[r2SCAN+rVV10] CuAlTeS (#9): me* = 0.46 m₀
[r2SCAN, without spin-orbit coupling, over all directions] CuAl5Se8 (F-43m): me* = 0.19 m₀
[HSE06 with spin-orbit coupling where it matters, over all directions] cubic perovskite SrSnO3: me* = 0.24 m₀
[DFT-r2SCAN] In2SeS (#160): me* = 0.15 m₀
[r2SCAN+rVV10, without spin-orbit coupling, over all directions] Sr2CaZr3O9 (#123): me* = 0.56 m₀
[r2SCAN+rVV10] Li4Hf3S8 (#166): me* = 0.59 m₀
[DFT-r2SCAN] PbGa2O5 (#63): me* = 0.24 m₀
[r2SCAN+rVV10] SnB2O3F2 (#157): me* = 1.20 m₀